Calculated properties

amorphous-phase InGaZnO4, O atom (bonded to 1 Ga and 2 Zn; 3.78 Å from the defect) at an O vacancy holding two H (charge +2; as one H on metal and a hydroxyl; the missing O was bonded to 3 In; nearest metals In at 2.0 Å, In at 2.1 Å, In at 2.3 Å, Zn at 3.1 Å and In at 3.2 Å) by r2SCAN (remark: such values missed their lab check; a learned potential made the glass) -> quadrupole coupling C_Q of ¹⁷O 4.64 MHz, field-gradient asymmetry η 0.60